DFT results

formula & system & theory & remark & phonon heat conductivity at a temperature of 200 K [W/(m K)] & phonon heat conductivity at a temperature of 400 K [W/(m K)] & phonon heat conductivity at a temperature of 600 K [W/(m K)] \\
\hline
4H-SiC & In substituting for C, 4H, C(h) site, charge state +1, 2 unpaired electrons, free-carrier scattering neglected, defect concentration 1×10²⁰ cm⁻³, directionally averaged & r2SCAN + T-matrix and Boltzmann transport & this method missed its lab check on dopants that give free carriers; the defect's scattering is probably a little low; leaves out scattering by the defect's spin or reorientation & 171 & 95.8 & 71.6 \\